compound; symmetry; case; method; result
As₄Au₂Ba₃Zn₂; P3̄m1; Cd_Au, substituted fraction x = 1/6; r2SCAN; "unit-cell parameter a 4.498 Å; length of lattice vector c 16.68 Å; doped-site bond distance d_avg, averaged over the 3 nearest neighbours 2.625 Å; volumetric strain based on volume per atom 0.904 %"
CPd₂V₂; R3̄m; -; r2SCAN; "unit-cell parameter a 2.854 Å; length of lattice vector c 26.27 Å"
TiRu3RhAl3; P4mm; -; SevenNet-0 (machine-learned potential); mean atomic volume 14 Å3/atom
Fe2Co5Ge; Pbam; (100) surface, 9.7 Å film; r2SCAN; work function φ 4.2 eV
PS₃Zn; R3̄; sheet, 4 layers thick; r2SCAN+D3(BJ); valence band maximum below the vacuum level 6.3 eV
FeScSi; P4/nmm; -; PET-OMat-S (machine-learned potential); "elastic modulus C44 43.07 GPa; Poisson's ratio from the Hill-averaged bulk and shear moduli 0.283; v_L (polycrystal) 6.317 km s⁻¹; transverse wave speed c_T in a polycrystalline solid 3.475 km s⁻¹; Debye temperature Θ_D from the average sound velocity 461.0 K"
MgSiPAs; Cc; (010) surface, 4.1 Å film; r2SCAN; CBM depth below vacuum 4.2 eV
Y4SeS2; R-3m; P substituting for S, 1 in 8; r2SCAN+SOC; substitution energy E_sub 0.6 eV